1. CdZn₃Te₃S (No. 38): HSE06 (remark: doubtful: it includes the strain energy of another functional's geometry) CdZn₃S₄–CdZn₃Te₄ mixing energy (Amm2 endmembers as reference) 17.83 meV/atom